Ba2TiSnO6 (Fm-3m) | GLLB-SC | calculated electronic band gap: 5.17 eV
monoclinic GaAl2N3 (Cm), point defect V_N^× (site 3 of 6), 36-atom cell, from the pure elements | MACE-MPA-0 (machine-learned potential) | formation energy E_f: 5.60 eV
AlN | r²SCAN | cell parameter a: 3.105 Å | unit cell dimension c: 4.975 Å | volumetric mass density: 3.277 g/cm³ | mean nearest-neighbour distance: 1.887 Å | separation of the closest pair of atoms: 1.887 Å; vs experiment: a = 3.112, c = 4.982 Å (300 K), density = 3.255 g/cm³
wurtzite ZnO (P63mc), (10-10) surface, 5.6 Å film | PBE+D3(BJ)+U | conduction band minimum below the vacuum level: 4.40 eV; vs experiment: electron affinity = 4.6 eV (single crystal, (10-10) face, sputtered and annealed, extrapolated to time zero after annealing, ARUPS)
orthorhombic Mg3CdH6F2 (Amm2) | PBEsol | average nearest-neighbor distance around H (CN = 3): 1.970 Å
monoclinic Mg2ZnO3(010) (C2/m), 4.5 Å film | PBE | valence band maximum below the vacuum level: 4.92 eV
RhCuAl4 (I422), (100) surface, 6.0 Å film | PBEsol | surface formation energy: 1.77 J/m²
tetragonal SrCaF4 (P4/mmm) | PBE+D3(BJ) | calculated electronic band gap: 7.06 eV
monoclinic Be2BrCl3 (Cm) | PET-OMAD-S+D3(BJ) (machine-learned potential) | bulk modulus K: 13 GPa
CdSnSiGeO7 (P1) | mBJ | CBM effective mass: 0.40 m₀
monoclinic Na2Zn2O3 (P21/c), point defect V_Zn^×, 28-atom cell | r²SCAN | net spin magnetic moment per cell: 2 Bohr magnetons | maximum local spin moment: 0.324 Bohr magnetons
monoclinic LiAg3Se2 (C2/m) | PET-OMAD-S (machine-learned potential) | volume: 20.0 Å³/atom
trigonal LaErO3 (P3m1) | HSE06 | maximum local spin moment: 2.966 Bohr magnetons; vs experiment: LaErO3 (Pnma): ordered moment = 6.34 μB (for Er, 1.5 K)
orthorhombic SnGeSe2 (Pmc21), free-standing 2D crystal, 3 layers | PBE0@PBE | calculated direct gap Eg,dir: 1.876 eV
monoclinic TaNb5W6 (Cm) | LDA | density of states within about 0.4 eV of the Fermi energy: 0.616 states/eV per atom | ΔE_mix vs. Amm2 NbW and Amm2 TaW: 0.477 meV/atom
orthorhombic HfWO4(100) (Pmn21), 9.1 Å film | PBE | surface formation energy: 0.94 J/m²
Zn3PbSi2Cl18, free-standing 2D crystal | PET-MAD-S 1.6+D3(BJ) (machine-learned potential) (remark: doubtful: the cell and its end members may not have kept one structure) | mixing enthalpy ΔH_mix with respect to ZnPbCl6 and ZnSiCl6 in the same 2D structure: 1.712 meV/atom
orthorhombic SiP2 (Pbam) | LDA | CBM effective mass: 0.31 m₀
rhombohedral RbLaCl4(11-20) (R-3m), 5.1 Å film | PBE | surface formation energy: 0.07 J/m²
orthorhombic Ta2O5(010) (Pmmn), 19.5 Å film | r²SCAN | conduction band minimum below the vacuum level: 4.41 eV; vs experiment: Ta2O5 (phase not stated): electron affinity = 3.3 eV
rhombohedral AuGaTe2(11-20) (R3m), 8.9 Å film | PBE | valence band maximum below the vacuum level: 4.80 eV
rhombohedral GaAlSe3 (R32) | LDA | Hill-averaged shear modulus GH: 32.15 GPa | VRH-averaged elastic modulus E: 84.59 GPa | elastic stiffness coefficient c11: 130.7 GPa | elastic stiffness coefficient c12: 61.93 GPa | elastic stiffness coefficient c13: 42.47 GPa | elastic stiffness coefficient c33: 133.5 GPa
orthorhombic WTiO4 (Cmmm) | vdW-DF-C09 | volume: 10.8 Å³/atom
Ni(001), 6.9 Å film | PBE | density of states within about 0.2 eV of the Fermi energy: 1.781 states/eV per atom | spin polarisation near the Fermi level: -81.84 % | maximum local spin moment: 0.708 Bohr magnetons
hexagonal Cr4GaAlC2 (P-6m2) | WC | density of states within about 0.4 eV of the Fermi energy: 0.912 states/eV per atom
trigonal Mg4GeSiO8 (P3m1), point defect V_Mg^× (site 2 of 2), 28-atom cell | r2SCAN+D3(BJ) | net spin magnetic moment per cell: 2 Bohr magnetons | maximum local spin moment: 0.326 Bohr magnetons
rhombohedral AgBiS2 (R-3m), point defect Bi_Ag^×, 28-atom cell | PBE | average outward breathing displacement of the defect's nearest neighbours: 0.030 Å | largest displacement magnitude among host-lattice atoms: 0.095 Å
orthorhombic MgGa2GeN4 (Pmm2), point defect Ga_Mg^×, 32-atom cell, from the pure elements | PBEsol | formation energy E_f: 1.55 eV
Ag2Cu2Al (R3m), (11-20) surface, 7.0 Å film | PBE | calculated electronic band gap: 0.00 eV
orthorhombic NiCu2(100) (Immm), 3.7 Å film | PET-OMat-S (machine-learned potential) | surface formation energy: 1.98 J/m²
trigonal WN (P3m1), point defect V_N^×, under +1% of biaxial strain in the (0001) plane, 36-atom cell | PBEsol | density of states within about 0.4 eV of the Fermi energy: 0.462 states/eV per atom
monoclinic PbCdSnTe3 (Cm) | PBEsol | cell parameter a: 19.28 Å | b-axis lattice constant: 4.434 Å | unit cell dimension c: 8.800 Å | volumetric mass density: 7.457 g/cm³ | mean nearest-neighbour distance: 3.076 Å | ∠(a, c) of the conventional cell: 103.6 deg